DFT results

## orthorhombic Ir₅Ta (Cmmm, No. 65), +1.5% (001) biaxial strain
r2SCAN+rVV10+SOC results
N(E) within ~0.2 eV of EF: 0.578 states/eV per atom
strain energy: 12.08 meV per atom
average in-plane normal stress (+ tensile, − compressive): 8.743 GPa

## rhombohedral Ga₂Al₂PBi₃ (R3m, No. 160), same cell size and shape as Ga₂Al₂PSb₃
LDA results
N(E) within ~0.2 eV of EF: 0.075 states/eV per atom

## orthorhombic NiCoPt₂Ca₂P₄ (C222, No. 21)
HSE06 results
N(E) within ~0.2 eV of EF: 0.247 states/eV per atom
near-EF spin polarization: 3.37 %
largest atomic spin magnetic moment: 1.843 μB

## tetragonal GaPt₅P (P4/mmm, No. 123)
PBEsol results
N(E) within ~0.2 eV of EF: 0.158 states/eV per atom

## Ag8Al (I4/mmm), +3% biaxial strain in the (110) plane, other dimensions held
PBEsol results
N(E) within ~0.2 eV of EF: 0.288 states/eV per atom
strain energy: 21.33 meV per atom
average in-plane normal stress (+ tensile, − compressive): 6.351 GPa

## cubic Mo₂W (Fd-3m, No. 227)
HSE06 results
N(E) within ~0.2 eV of EF: 0.866 states/eV per atom

## PtZnSi (P4/nmm)
r2SCAN results
N(E) within ~0.2 eV of EF: 0.334 states/eV per atom
free-carrier plasma energy averaged over all directions: 7.322 eV
Drude plasma frequency for light polarized in the basal plane: 7.896 eV
unscreened plasma frequency along c: 6.010 eV
orientationally averaged ρλ figure of merit: 9.577 10⁻¹⁶ Ω m²
(ρλ)_ab: 8.381 10⁻¹⁶ Ω m²

## trigonal TaAl₂C₃ (P-3m1, No. 164), +1% (10-10) biaxial strain
WC results
N(E) within ~0.2 eV of EF: 0.299 states/eV per atom

## orthorhombic W₃V (Immm, No. 71)
WC results
N(E) within ~0.2 eV of EF: 0.424 states/eV per atom
average Fermi velocity: 6.970 10⁵ m/s
energy relative to the Fm-3m phase: 6.24 meV per atom

## orthorhombic Mo₃Ta₅ (Pmm2, No. 25)
PBEsol results
N(E) within ~0.2 eV of EF: 0.805 states/eV per atom
G_Hill: 86.84 GPa
E_VRH: 231.8 GPa
Poisson's ratio (Voigt–Reuss–Hill average): 0.334
polycrystalline longitudinal sound velocity: 4.845 km/s
transverse acoustic velocity vT in polycrystalline form: 2.417 km/s

## TmBi2O4Br (P4/mmm), +1.5% biaxial strain in the (001) plane
LDA results
N(E) within ~0.2 eV of EF: 0.927 states/eV per atom
near-EF spin polarization: -100 %
largest atomic spin magnetic moment: 1.809 μB

## hexagonal MoAs (P-6m2, No. 187)
N12 results
N(E) within ~0.2 eV of EF: 0.430 states/eV per atom
average Fermi velocity: 5.705 10⁵ m/s

## In2SiSTe2 (P3m1)
HSE06 results
N(E) within ~0.2 eV of EF: 0.156 states/eV per atom
G_Hill: 12.64 GPa
E_VRH: 32.44 GPa
c11: 73.96 GPa
c12: 23.87 GPa
c13: 23.25 GPa

## TaTi2C2N (P3m1)
PBEsol results
N(E) within ~0.2 eV of EF: 0.344 states/eV per atom
G_Hill: 200.5 GPa
E_VRH: 488.4 GPa
c11: 549.8 GPa
c12: 141.2 GPa
c13: 175.2 GPa

## Mg3Zr2 (R-3m), +2% biaxial strain in the (0001) plane
HSE06 results
N(E) within ~0.2 eV of EF: 0.363 states/eV per atom
strain energy: 8.365 meV per atom
average in-plane normal stress (+ tensile, − compressive): 2.753 GPa

## tetragonal ZrSc₂Mg (P4mm, No. 99)
r2SCAN results
N(E) within ~0.2 eV of EF: 1.069 states/eV per atom
average Fermi velocity: 2.227 10⁵ m/s
free-carrier plasma energy averaged over all directions: 2.821 eV
Drude plasma frequency for light polarized in the basal plane: 3.221 eV
unscreened plasma frequency along c: 1.768 eV
orientationally averaged ρλ figure of merit: 19.59 10⁻¹⁶ Ω m²

## tetragonal AlPdCaSi₂ (I-4m2, No. 119), +1.2% (100) biaxial strain
optB88-vdW results
N(E) within ~0.2 eV of EF: 0.226 states/eV per atom
strain energy: 2.886 meV per atom
average in-plane normal stress (+ tensile, − compressive): 2.172 GPa

## hexagonal Cu₂Hf (P6/mmm, No. 191)
LDA results
N(E) within ~0.2 eV of EF: 0.483 states/eV per atom
average Fermi velocity: 4.511 10⁵ m/s

## tetragonal AlAgAu₅ (P4/mmm, No. 123)
HSE06 results
remark: doubtful
N(E) within ~0.2 eV of EF: 0.258 states/eV per atom

## TaNb2Si2C5 (P3m1)
LDA results
N(E) within ~0.2 eV of EF: 0.340 states/eV per atom

## tetragonal Ru₄ZrSi₃ (P4/mmm, No. 123)
r2SCAN results
N(E) within ~0.2 eV of EF: 0.200 states/eV per atom

## orthorhombic Al₅Cu₃ (Fmm2, No. 42)
HSE06 results
N(E) within ~0.2 eV of EF: 0.246 states/eV per atom

## tetragonal In₃AuBa (I4mm, No. 107)
HISS results
N(E) within ~0.2 eV of EF: 0.337 states/eV per atom

## hexagonal ZnCaGe (P6₃/mmc, No. 194)
LDA results
N(E) within ~0.2 eV of EF: 0.200 states/eV per atom